| Compound | Symmetry | Case | Theory | Remark | Result |
|---|---|---|---|---|---|
| Cu2HgF4 (copper mercury fluoride) | C2/c | - | r²SCAN | - | E_f -1.50 eV per atom |
| Sr6Co4O13 | C2/m | - | r2SCAN+U | - | 44 component of the elastic stiffness tensor in Voigt notation 35.9 GPa; 55 component of the elastic stiffness tensor in Voigt notation 61.7 GPa; 66 component of the elastic stiffness tensor in Voigt notation 55.8 GPa; 15 component of the elastic stiffness tensor in Voigt notation 0.9 GPa; 25 component of the elastic stiffness tensor in Voigt notation 0.4 GPa; 35 component of the elastic stiffness tensor in Voigt notation -2.1 GPa |
| MgSn5Te6 (magnesium tin telluride) | C2/m | - | r2SCAN+rVV10 | - | Pugh ratio (K/G) 1.65; longitudinal sound velocity v_L 3.69 km/s; transverse wave speed c_T 2.14 km/s; average elastic wave velocity v_m 2.37 km/s; Debye characteristic temperature 225 K; minimum lattice contribution to the thermal conductivity 0.45 W/m·K |
| Sc-Al compound ScAl7 | Fm-3m | - | r²SCAN | - | unscreened plasma energy of the conduction electrons 7.40 eV; lowest-energy plasmon 15.73 eV; −ε_1/ε_2 at 633 nm 0.82; solar absorptance at zero transmittance 22 %; luminous transmittance T_lum for a 10 nm thin film 12 %; mean imaginary dielectric constant ε₂ due to interband transitions at wavelengths of 800 to 2500 nm 57 |
| YBiO2Se | P21/m | - | r²SCAN | - | average volume per atom 19.3 Å^3/atom |
| Sr3Cu2FeO9 (strontium copper iron oxide) | P-3m1 | - | r²SCAN | - | hydrostatic bulk modulus 149 GPa |
| Ba2FeReO6 (barium iron rhenium oxide) | I4/mmm | - | r2SCAN+U | - | magnitude of the Fe spin magnetic moment with spin-orbit coupling 3.46 Bohr magnetons; magnitude of the Re spin magnetic moment with spin-orbit coupling 0.42 Bohr magnetons; net spin moment with SOC 3.03 μB per formula unit |
| Mg-Pd-Sn compound Mg2PdSn2 | C2/m | - | r²SCAN | - | N_4d(E_F) of Pd in states/(eV·Pd atom) 0.17; N_5s(E_F) of Sn in states/(eV·Sn atom) 0.045; N_5p(E_F) of Sn in states/(eV·Sn atom) 0.52 |
| Ca-Mg-In compound CaMgIn5 | P4/mmm | - | r²SCAN | - | maximum ρλ over the transport axes 15.5 ×10⁻¹⁶ Ω m² |
| Ti-Ru-Au compound Ti5Ru4Au | P4/mmm | - | r²SCAN | - | maximum ρλ over the transport axes 31.1 ×10⁻¹⁶ Ω m² |
| Hf-Nb-Ir compound Hf4NbIr3 | I4/mmm | - | r²SCAN | - | CIELAB lightness 81; CIELAB a* -1; CIE b* 2; metric chroma C*_ab 3 |
| RbAs2S4 | P-1 | - | HSE | - | calculated band-gap energy 2.47 eV |
| CuInCl4 (copper indium chloride) | I-4 | - | r2SCAN+rVV10 | - | average Bader volume per Cu atom 14.6 Å³; average Bader volume per In atom 17.2 Å³; average Bader volume per Cl atom 29.7 Å³ |
| La-Pd-Cu compound La3PdCu3 | Imm2 | - | r²SCAN | metallic, and in good metals electrons carry most of the heat | Pugh ratio (K/G) 4.03; longitudinal sound velocity v_L 3.16 km/s; transverse wave speed c_T 1.36 km/s; average elastic wave velocity v_m 1.54 km/s; Debye characteristic temperature 159 K; minimum lattice contribution to the thermal conductivity 0.39 W/m·K |
| Sc-Co-Pd-Sn compound ScCoPdSn | F-43m | 119Sn Mössbauer spectrum | r²SCAN | - | Sn isomer shift δ (vs. CaSnO3 or SnO2) 1.33 mm/s; quadrupole splitting ΔE_Q of Sn -0.03 mm/s; principal EFG component V_zz at the Sn site 0.30 ×10²¹ V/m²; EFG asymmetry parameter η at the Sn site 0.00 |
| ZrZnSb2 | P4/mmm | - | r²SCAN | - | principal EFG component V_zz at the Zr site -0.55 ×10²¹ V/m²; EFG asymmetry parameter η at the Zr site 0.00; magnitude of the Zr quadrupole coupling constant 2.33 MHz; max. NQR freq. (Zr) 0.699 MHz; principal EFG component V_zz at the Zn site -6.53 ×10²¹ V/m²; EFG asymmetry parameter η at the Zn site 0.00 |